{"compound": "hexagonal MoW₂S₄Se₂", "space_group": "#187", "system": "Cr substituting for Mo, substitution level 1/4", "method": "DD-RSH-CAM", "theoretical largest Eg near the Fermi energy [eV]": 1.441, "theoretical E_LUMO − E_HOMO [eV]": 1.441}
{"compound": "hexagonal ZnTe", "space_group": "#181", "method": "B1WC", "theoretical largest Eg near the Fermi energy [eV]": 1.180, "theoretical E_LUMO − E_HOMO [eV]": 1.180, "experiment": "ZnTe (F-43m): band gap 2.2 eV (approximate)"}